Calculated properties

Calculations on Sc2SnGeSb2Te8 (Pm) with PET-OMat-S (machine-learned potential) (remark: doubtful: it includes the strain energy of another functional's geometry) yield an energy of mixing from ScSnSbTe4 and ScGeSbTe4 in the R3m structure of 1.428 meV/atom.